We ran DFT-LDA on a neutral Se vacancy defect in MoSSe (P-6m2) (24-atom supercell, referenced to the pure elements) (remark: doubtful: it includes the strain energy of another functional's geometry) and found that its formation energy is 2.9 eV.
We ran SevenNet-l3i5 (machine-learned potential) on a neutral H vacancy defect (next to 1 P) in H4PF (P6_3mc) (36-atom supercell, referenced to the pure elements) and found that its formation energy is 0.9 eV.